Simulation summary

Within HSEsol, the rhombohedral SnSi3C4 (11-20) surface (space group #160) (8.1-Å-thick slab) (remark: doubtful: the step to a band edge, which was taken from another method's bands, may not hold here) is found to have an electron affinity χ of 4.74 eV.

Within GGA-PBEsol, the (010) surface of GaAl2As3 (space group Imm2) (6.0 Å film) is found to have an electron affinity χ of 4.97 eV.

Within DFT-LDA, a two-dimensional (2D) nanosheet of Al2TeSe is found to have an electron affinity χ of 4.03 eV.

Within r²SCAN, the tetragonal Mg2SSe (110) surface (space group #123) (13.3-Å-thick slab) is found to have an electron affinity χ of 2.75 eV.